DFT results

compound & symmetry & functional & remark & ΔE_mix vs. Cmc21 Pd2P and Cmc21 Pd2Bi [meV atom⁻¹] \\
\hline
BiPd4P & Cm & r2SCAN+SOC & doubtful: it includes the strain energy of another functional's geometry & 5.067 \\